Simulation summary

Q: What does r²SCAN give for ScCrPd6 in P4/mmm?
A: The magnitude of the Cr quadrupole coupling constant is 2.99 MHz and the frequency of the uppermost Cr NQR line is 1.50 MHz.

Task: estimate the r2SCAN+U result for CsK2Mn3(P2O7)2Cl in No. 13.
Answer: magnitude of the K quadrupole coupling constant 2.49 MHz, frequency of the uppermost K NQR line 1.35 MHz, V_zz(Cl) 6.79 ×10²¹ V/m², asymmetry parameter η of the Cl EFG tensor 0.21, magnitude of the Cl quadrupole coupling constant 13.4 MHz and frequency of the uppermost Cl NQR line 6.75 MHz

Task: estimate the r²SCAN result for Pd2PtB in No. 44.
Answer: magnitude of the B quadrupole coupling constant 0.516 MHz and frequency of the uppermost B NQR line 0.270 MHz

Q: What does r2SCAN+U give for RbNiPuBr6 in No. 163?
A: The magnitude of the Ni quadrupole coupling constant is 0.505 MHz, the frequency of the uppermost Ni NQR line is 0.257 MHz, the V_zz(Br) is -14.6 ×10²¹ V/m², the asymmetry parameter η of the Br EFG tensor is 0.86, the magnitude of the Br quadrupole coupling constant is 109 MHz and the frequency of the uppermost Br NQR line is 60.7 MHz.

Task: estimate the r²SCAN result for Ca3MgIn in Cmcm.
Answer: magnitude of the In quadrupole coupling constant 40.9 MHz and frequency of the uppermost In NQR line 6.81 MHz

Task: estimate the r2SCAN+rVV10 result for NiSbTe3 in No. 12.
Answer: magnitude of the Sb quadrupole coupling constant 152 MHz and frequency of the uppermost Sb NQR line 43.1 MHz

Q: What does r2SCAN+rVV10 give for C10H12ClNO in No. 2?
A: The magnitude of the N quadrupole coupling constant is 3.53 MHz, the frequency of the uppermost N NQR line is 2.98 MHz, the V_zz(Cl) is 36.7 ×10²¹ V/m², the asymmetry parameter η of the Cl EFG tensor is 0.01, the magnitude of the Cl quadrupole coupling constant is 72.6 MHz and the frequency of the uppermost Cl NQR line is 36.3 MHz.

Task: estimate the r²SCAN result for SrRuRhB2 in No. 119.
Answer: magnitude of the B quadrupole coupling constant 1.57 MHz and frequency of the uppermost B NQR line 0.794 MHz

Q: What does r²SCAN give for ScMg2Ag6 in No. 15?
A: The magnitude of the Mg quadrupole coupling constant is 1.32 MHz and the frequency of the uppermost Mg NQR line is 0.370 MHz.

Q: What does r2SCAN+U give for LaCrF6 in R-3m?
A: The magnitude of the Cr quadrupole coupling constant is 3.71 MHz, the frequency of the uppermost Cr NQR line is 1.86 MHz, the V_zz(F) is -7.55 ×10²¹ V/m² and the asymmetry parameter η of the F EFG tensor is 0.92.

Task: estimate the r²SCAN result for AgCuOS in No. 11.
Answer: magnitude of the S quadrupole coupling constant 7.09 MHz and frequency of the uppermost S NQR line 3.56 MHz

Task: estimate the r²SCAN result for Sc2ZrGaC in P4/mmm.
Answer: magnitude of the Zr quadrupole coupling constant 115 MHz, frequency of the uppermost Zr NQR line 34.6 MHz, V_zz(Ga) 0.40 ×10²¹ V/m², asymmetry parameter η of the Ga EFG tensor 0.00, magnitude of the Ga quadrupole coupling constant 1.67 MHz and frequency of the uppermost Ga NQR line 0.834 MHz